a mean-field microkinetic model on RPBE//rev-vdW-DF2 (worse than guessing on published processes) gives thermal (plasma-free) ALD of Ru on Ru(10-15), Ru(Me-amd)2(CO)2 + Si2H6 chemistry (doses: 10 Pa for 2 s then 100 Pa for 10 s, with 5 s purges, Me-amd: N,N'-dimethylacetamidinate) (remark: this model missed its lab check; every site acts as a step edge in the model; the precursor already loosens a ligand as it lands; the model has no sink for the precursor's carbon, so any that stays limits growth; saturation is unsure, as dense layers rebuild the surface; no growth of Ru, with solid Ru2Si3 favoured; that may be false, as this functional puts deposition too far uphill) a net Ru deposition per ALD cycle at 100 °C of 0.060 atoms/nm².